Formula  Symmetry  Case  Functional  Computed band gap [eV]  experiment
CoB  I41/amd  +1% (001) biaxial strain, out-of-plane dimension fixed  DFT-PBEsol  0.00  unstrained CoB (Pnma): band gap = 0 eV (a metal, no gap)
CoAg7  I4/mmm  -  HISS  0.00  -